| compound | space group | system | method | remark | result |
|---|---|---|---|---|---|
| the transition state for diffusion of P into the Pd(111) surface | - | 1.7 P atoms/nm², between its most stable site up to 2.15 Å deep and that 2.15 to 4.3 Å deep | rev-vdW-DF2 | - | greatest distance moved by a host atom 0.43 Å; host deformation energy 2.49 eV |
| HfSiO4 | I41/amd | Si on Hf's site next to interstitial H, charge 0, spin 1/2, about C1 symmetry, nucleus: O with 1 Si at 1.61 Å and 1 Hf at 2.15 Å, 2.54 Å from the atom with the most spin | r²SCAN on HSE06 geometries | this charge is never the stable one | net spin within the atom's Voronoi cell 0.058 electrons |